First-principles data

crystal, symmetry, theory, result
Cu3Mg2Pd4, C2/m, r2SCAN meta-GGA, number of 4d electrons per palladium atom in filled states 9.6; EF-referenced center of mass of the occupied Pd 4d partial DOS -2.98 eV; number of 3d electrons per copper atom in filled states 9.8; EF-referenced center of mass of the occupied Cu 3d partial DOS -2.56 eV
Cs2K4Zn2O5, C2/m, r2SCAN meta-GGA, number of 5p electrons per cesium atom in filled states 5.9; occupied Cs 5p band center relative to the valence band maximum -8.72 eV; number of 3p electrons per potassium atom in filled states 6.0; occupied K 3p band center relative to the valence band maximum -13.01 eV; number of 3d electrons per zinc atom in filled states 9.9; occupied Zn 3d band center relative to the valence band maximum -5.16 eV
Rh2Zn5Ga, Pbam, r2SCAN meta-GGA, number of 4p electrons per gallium atom in filled states 2.9; EF-referenced center of mass of the occupied Ga 4p partial DOS -4.40 eV
InPt2Si2, C2/m, r2SCAN meta-GGA, number of 5d electrons per platinum atom in filled states 9.0; EF-referenced center of mass of the occupied Pt 5d partial DOS -4.59 eV; number of 5s electrons per indium atom in filled states 1.3; EF-referenced center of mass of the occupied In 5s partial DOS -5.46 eV; number of 5p electrons per indium atom in filled states 1.8; EF-referenced center of mass of the occupied In 5p partial DOS -4.80 eV
NiAgSn6, R-3, r2SCAN meta-GGA, number of 5p electrons per tin atom in filled states 2.4; EF-referenced center of mass of the occupied Sn 5p partial DOS -3.11 eV
CoHf2Zr, Pnma, r2SCAN meta-GGA, number of 5d electrons per hafnium atom in filled states 3.0; EF-referenced center of mass of the occupied Hf 5d partial DOS -1.85 eV; number of 4d electrons per zirconium atom in filled states 3.1; EF-referenced center of mass of the occupied Zr 4d partial DOS -1.75 eV; number of 3d electrons per cobalt atom in filled states 7.9; EF-referenced center of mass of the occupied Co 3d partial DOS -2.14 eV
Mo8W, I4/mmm, r2SCAN meta-GGA, number of 5d electrons per tungsten atom in filled states 4.8; EF-referenced center of mass of the occupied W 5d partial DOS -3.11 eV; number of 4d electrons per molybdenum atom in filled states 5.1; EF-referenced center of mass of the occupied Mo 4d partial DOS -3.00 eV
PdY2Zn3, Pmm2, r2SCAN meta-GGA, number of 4d electrons per yttrium atom in filled states 2.4; EF-referenced center of mass of the occupied Y 4d partial DOS -2.07 eV; number of 4d electrons per palladium atom in filled states 9.4; EF-referenced center of mass of the occupied Pd 4d partial DOS -3.29 eV; number of 3d electrons per zinc atom in filled states 9.9; EF-referenced center of mass of the occupied Zn 3d partial DOS -7.30 eV
La2CoIr, Amm2, r2SCAN meta-GGA, number of 5d electrons per lanthanum atom in filled states 2.3; EF-referenced center of mass of the occupied La 5d partial DOS -2.09 eV; number of 4f electrons per lanthanum atom in filled states 0.2; EF-referenced center of mass of the occupied La 4f partial DOS -1.66 eV; number of 3d electrons per cobalt atom in filled states 7.7; EF-referenced center of mass of the occupied Co 3d partial DOS -2.01 eV
Nb2Cr3Si, P63/mmc, r2SCAN meta-GGA, number of 4d electrons per niobium atom in filled states 4.2; EF-referenced center of mass of the occupied Nb 4d partial DOS -2.31 eV; number of 3d electrons per chromium atom in filled states 5.2; EF-referenced center of mass of the occupied Cr 3d partial DOS -2.07 eV; number of 3p electrons per silicon atom in filled states 2.9; EF-referenced center of mass of the occupied Si 3p partial DOS -3.99 eV
GaPdSr, Pnma, r2SCAN meta-GGA, number of 4d electrons per palladium atom in filled states 9.4; EF-referenced center of mass of the occupied Pd 4d partial DOS -3.08 eV; number of 4s electrons per gallium atom in filled states 1.5; EF-referenced center of mass of the occupied Ga 4s partial DOS -6.17 eV; number of 4p electrons per gallium atom in filled states 2.4; EF-referenced center of mass of the occupied Ga 4p partial DOS -2.10 eV
C10H6N8, P21/c, r2SCAN+rVV10, number of 2p electrons per carbon atom in filled states 2.5; occupied C 2p band center relative to the valence band maximum -5.67 eV; number of 1s electrons per hydrogen atom in filled states 0.7; occupied H 1s band center relative to the valence band maximum -6.20 eV; number of 2p electrons per nitrogen atom in filled states 3.4; occupied N 2p band center relative to the valence band maximum -4.34 eV
AuLa4Rh3, Pmm2, r2SCAN meta-GGA, number of 5d electrons per lanthanum atom in filled states 2.1; EF-referenced center of mass of the occupied La 5d partial DOS -2.18 eV; number of 4f electrons per lanthanum atom in filled states 0.2; EF-referenced center of mass of the occupied La 4f partial DOS -1.89 eV; number of 4d electrons per rhodium atom in filled states 8.4; EF-referenced center of mass of the occupied Rh 4d partial DOS -2.20 eV
I4InV, C2/m, r2SCAN+U+rVV10, number of 5s electrons per indium atom in filled states 1.5; EF-referenced center of mass of the occupied In 5s partial DOS -4.45 eV; number of 5p electrons per indium atom in filled states 1.4; number of 3d electrons per vanadium atom in filled states 3.7; EF-referenced center of mass of the occupied V 3d partial DOS -1.97 eV; number of 5p electrons per iodine atom in filled states 5.3
CsF5Zr, P4/mmm, r2SCAN meta-GGA, number of 5p electrons per cesium atom in filled states 6.0; occupied Cs 5p band center relative to the valence band maximum -3.80 eV; number of 4d electrons per zirconium atom in filled states 1.5; occupied Zr 4d band center relative to the valence band maximum -2.36 eV; number of 2p electrons per fluorine atom in filled states 5.6; occupied F 2p band center relative to the valence band maximum -1.34 eV
Nd2Ti2O7, P21, r2SCAN meta-GGA, number of 5d electrons per neodymium atom in filled states 1.2; occupied Nd 5d band center relative to the valence band maximum -2.55 eV; number of 3d electrons per titanium atom in filled states 2.0; occupied Ti 3d band center relative to the valence band maximum -2.83 eV; number of 2p electrons per oxygen atom in filled states 4.9; occupied O 2p band center relative to the valence band maximum -1.92 eV
uranium oxytetrafluoride, R3m, r2SCAN meta-GGA, number of 6d electrons per uranium atom in filled states 1.4; occupied U 6d band center relative to the valence band maximum -3.08 eV; number of 5f electrons per uranium atom in filled states 2.4; occupied U 5f band center relative to the valence band maximum -1.62 eV; number of 2p electrons per oxygen atom in filled states 4.1; occupied O 2p band center relative to the valence band maximum -1.24 eV
CsBiSnS3, P21/m, r2SCAN+rVV10, number of 5p electrons per cesium atom in filled states 6.0; occupied Cs 5p band center relative to the valence band maximum -8.89 eV; number of 6s electrons per bismuth atom in filled states 2.0; occupied Bi 6s band center relative to the valence band maximum -10.26 eV; number of 6p electrons per bismuth atom in filled states 2.1; number of 5s electrons per tin atom in filled states 1.6
monoclinic CaO6Sr2W, -, r2SCAN meta-GGA, number of 5d electrons per tungsten atom in filled states 3.0; occupied W 5d band center relative to the valence band maximum -3.76 eV; number of 2p electrons per oxygen atom in filled states 5.1; occupied O 2p band center relative to the valence band maximum -1.67 eV
AsO6TlW, Ima2, r2SCAN meta-GGA, number of 4s electrons per arsenic atom in filled states 0.6; occupied As 4s band center relative to the valence band maximum -9.84 eV; number of 4p electrons per arsenic atom in filled states 1.1; occupied As 4p band center relative to the valence band maximum -5.97 eV; number of 2p electrons per oxygen atom in filled states 4.9; occupied O 2p band center relative to the valence band maximum -2.69 eV
tetragonal yttrium oxyfluoride, -, r2SCAN meta-GGA, number of 4d electrons per yttrium atom in filled states 1.1; occupied Y 4d band center relative to the valence band maximum -2.66 eV; number of 2p electrons per oxygen atom in filled states 4.9; occupied O 2p band center relative to the valence band maximum -1.42 eV; number of 2p electrons per fluorine atom in filled states 5.6; occupied F 2p band center relative to the valence band maximum -4.15 eV
Nb5Ta6Ti, Immm, r2SCAN meta-GGA, number of 3d electrons per titanium atom in filled states 2.8; EF-referenced center of mass of the occupied Ti 3d partial DOS -1.24 eV; number of 5d electrons per tantalum atom in filled states 4.0; EF-referenced center of mass of the occupied Ta 5d partial DOS -1.65 eV; number of 4d electrons per niobium atom in filled states 4.3; EF-referenced center of mass of the occupied Nb 4d partial DOS -1.66 eV
GaRh4Y4, C2/m, r2SCAN meta-GGA, number of 4d electrons per yttrium atom in filled states 1.9; EF-referenced center of mass of the occupied Y 4d partial DOS -2.31 eV; number of 4d electrons per rhodium atom in filled states 8.5; EF-referenced center of mass of the occupied Rh 4d partial DOS -2.49 eV; number of 4s electrons per gallium atom in filled states 1.2; EF-referenced center of mass of the occupied Ga 4s partial DOS -7.11 eV
Ge3N3Nb2Ti4, C2/c, r2SCAN meta-GGA, number of 3d electrons per titanium atom in filled states 2.8; EF-referenced center of mass of the occupied Ti 3d partial DOS -2.86 eV; number of 4d electrons per niobium atom in filled states 4.0; EF-referenced center of mass of the occupied Nb 4d partial DOS -3.18 eV; number of 4s electrons per germanium atom in filled states 1.4; EF-referenced center of mass of the occupied Ge 4s partial DOS -9.03 eV